First-principles data

Compound  Symmetry  Case  Functional  Electron work function [eV]
NiGaGe  F-43m  (100) surface, no spin  r²SCAN  4.47